{"formula": "clean Ru(0001) surface", "case": "band of the symmetric stretch of H bonded to Ru and Si (mixed with the antisymmetric stretch of H bonded to Ru and Si; 2 modes per cell) at the reacting site before the step Cl* + SiH3* → SiH3Cl (earlier: SiH3Cl dissociates at its bond to Cl), 1.0 nm² supercell", "xc": "DFT (PBEsol)", "remark": "such values missed their lab check in r2SCAN+rVV10", "intensity-weighted mean harmonic frequency [1/cm]": 1776}
{"formula": "cubic diamond (carbon)", "case": "S_C–S_C, charge -2, atom: S with 5 C at 1.79 to 1.94 Å and 1 S at 2.34 Å, part of the defect", "xc": "HSE06 ΔSCF on r2SCAN geometries", "remark": "such values missed their lab check, which had only other elements; one k-point can split like atoms by about 0.3 eV", "S 2p BE shift referenced to the sulfur-on-carbon defect with charge +2 [eV]": -6.93}
{"formula": "trisilylamine adsorbed on bare Al(111)", "case": "coverage 0.91 per nm², intact", "xc": "r2SCAN+rVV10", "shortest nonbonded H···Al distance between adsorbate H and surface Al [Å]": 2.96}
{"formula": "bilayer of H-WSTe (S-W-Te from the bottom) in AbA CaC stacking", "case": "stacking notation starts at the bottom, capitals mark anions", "xc": "r2SCAN+rVV10", "remark": "not checked against measurements; rough, as the gap is nearly or fully closed", "E_VBM(Γ) − E_vac (top side) [eV]": -3.151, "fraction of the VBM probability density in layer 1 from the bottom [%]": 98, "fraction of the VBM probability density in layer 2 from the bottom [%]": 2, "K-point conduction-band minimum (CBM) measured from the upper-surface vacuum level [eV]": -3.118, "projected weight of the lowest-energy conduction band state on layer 1 from the bottom [%]": 0.00, "projected weight of the lowest-energy conduction band state on layer 2 from the bottom [%]": 100}
{"formula": "short-circuited RuO2(100)/Hf0.5Zr0.5O2(001)/RuO2(100) capacitor with a polar Pca2_1 film and O-terminated electrodes", "case": "8 cation planes thick, ordered alloy, rutile RuO2 strained to fit the film, abrupt single-domain model, polarization counted from cubic fluorite, with 1 O removed for each outermost cation at its top interface, polarized away from the top interface, at the interface that the polarization points away from", "xc": "r2SCAN+rVV10", "remark": "not checked against measurements; an electrode reconstructed; the film reconstructed here", "interfacial Zr–O contact density (Zr in the film, O in the electrode) [per nm²]": 8.8, "shortest Zr(film)–O(electrode) distance [Å]": 2.01, "mean contact distance d(Zr_film–O_electrode) [Å]": 2.17, "interfacial Hf–O contact density (Hf in the film, O in the electrode) [per nm²]": 7.6, "shortest Hf(film)–O(electrode) distance [Å]": 2.04, "mean contact distance d(Hf_film–O_electrode) [Å]": 2.06}
{"formula": "the reaction CH2C(C)CH* → CH2CC* + CH* on Al-terminated D023-ZrAl3(110)", "xc": "r2SCAN+rVV10//rev-vdW-DF2", "remark": "the same calculation in rev-vdW-DF2 missed its lab check", "forward barrier E_a,fwd, referenced to the adsorbed reactant [eV]": 1.54}
{"formula": "rhombohedral lanthanum aluminate", "sg": "R-3c", "case": "H_i–N_O, most stable geometry for each charge state", "xc": "DFT (r2SCAN)", "remark": "the pair may not be bound; not checked against measurements", "ε(0/-2) − E_v [eV]": 4.28}
{"formula": "4H-silicon carbide", "case": "v_Si–Ga_Si, Si_h–Si_k site pair, M(q = -2) = 3 μ_B, M(q = -3) = 2 μ_B", "xc": "DD-r2SCAN", "remark": "the spin is unsure; the pair isn't bound at some charges; such values missed their lab check", "ΔE_rel at q = -2, initial geometry q = -3 [eV]": 0.35, "Huang–Rhys factor S for relaxation in charge state -2 from the geometry of charge state -3": 4.8, "effective phonon frequency ħΩ for charge state -2 in the -2/-3 configuration coordinate diagram [meV]": 64, "ΔE_rel at q = -3, initial geometry q = -2 [eV]": 0.35, "Huang–Rhys factor S for relaxation in charge state -3 from the geometry of charge state -2": 4.6, "effective phonon frequency ħΩ for charge state -3 in the -2/-3 configuration coordinate diagram [meV]": 68}
{"formula": "elementary step SiH2Cl2* → SiHCl2* + H* on the F-precovered (10.2 per nm²) Si-terminated IrSi(011) surface, axes b < a < c", "case": "1.57 nm² surface supercell", "xc": "harmonic transition-state theory on r2SCAN+rVV10//rev-vdW-DF2", "remark": "the same calculation in rev-vdW-DF2 missed its lab check on clean surfaces' barriers; the surface itself rearranges; the layer rearranges into a lower form than its reference; an adsorbed state may be short-lived; it may split as it lands; the layer has a lower arrangement that the search missed; counts from the reactant's rearranged layer; the search may have missed a lower arrangement of the layer; may include a further rebuilding of the surface", "log₁₀ of the forward rate constant k_f (s⁻¹) at 200 °C": 7.8, "log₁₀ of the forward rate constant k_f (s⁻¹) at 300 °C": 8.6, "log₁₀ of the forward rate constant k_f (s⁻¹) at 400 °C": 9.1}
{"formula": "gas-phase protolysis WH2Cp2 + CH3C(O)OH → WH2(CH3C(O)O)Cp + CpH", "xc": "r2SCAN-D4//ωB97X-D3(BJ)", "remark": "the same calculation in ωB97M-V missed its lab check on transition metals' reaction enthalpies", "ΔH_rxn at 298 K [kJ/mol]": 122.0}
{"formula": "interstitial H in amorphous In-La oxide (In:La = 5:1)", "case": "mean over sites", "xc": "DD-PBE0 + transition-state theory with r2SCAN prefactors", "remark": "a learned potential made the glass; not checked against measurements", "log10 of the hop rate (s⁻¹) for the lowest-barrier H jump between metal atoms, charge state -1, 100 °C": 5.2, "log10 of the hop rate (s⁻¹) for the lowest-barrier H jump between metal atoms, charge state -1, 250 °C": 7.4, "log10 of the hop rate (s⁻¹) for the lowest-barrier H jump between metal atoms, charge state -1, 400 °C": 8.6}
{"formula": "gas-phase reaction BBr3 + PH3 → BBr2PH2 + HBr", "xc": "ωB97X-D3(BJ)", "internuclear separation of the reacting B–Br bond in the first reactant [Å]": 1.89, "Mayer bond order (MBO) of the reactive B–Br bond in the first reactant": 1.38, "Hirshfeld partial charge on the B atom of the first reactant [e]": 0.09, "r(H-P) for the reacting bond of reactant 2 [Å]": 1.42, "BO_Mayer(H–P) of the reacting bond in reactant 2": 0.98}
{"formula": "ScSi(010) slab with one Ta atom substituted at the Si site 2.1 Å below its Sc-terminated surface", "case": "c shortest, b longest axis, Ta relaxes away from the substitutional position", "xc": "rev-vdW-DF2", "remark": "this method missed its lab check on pure metals; a host atom moved far off its site", "E_f(Ta_Si) with respect to solid Ta and Si [eV]": 3.31}
{"formula": "wurtzite AlN", "sg": "P63mc", "case": "S on N's site next to Zr on Al's site, charge 0, spin 1, about C3v symmetry, nucleus: Zr with 4 N at 2.12 to 2.46 Å and 1 S at 2.43 Å, part of the defect and with the most spin", "xc": "r2SCAN on HSE06 geometries", "integrated spin magnetization in the atom's Voronoi volume [electrons]": 1.030}
{"formula": "ordered Mg0.5Zn0.5O", "sg": "Pmc2_1", "case": "Si_Mg, atomically ordered alloy, each species in equilibrium with its pure elemental phase", "xc": "r2SCAN with HSE06 band edges", "remark": "not checked against measurements", "formation energy with the Fermi level at midgap [eV]": -1.61, "equilibrium charge state for a mid-gap Fermi level [e]": 2}
{"formula": "Ga vacancy near the interface of SiO2 on the polar faces of Al0.25Ga0.75N", "case": "depth 5.8 Å into Al0.25Ga0.75N from interface 1 (metal-face Al0.25Ga0.75N(0001)/SiO2 interface), bonded to 4 N", "xc": "HISS", "remark": "one site in one model; the defect moves or rebonds away from this site; not converged with the cell's size; a broken-symmetry spin state; the same calculation in HSE06 missed its lab check", "trap energy E_T − E_V for the +2/0 transition, with respect to the Al0.25Ga0.75N valence band [eV]": 1.12}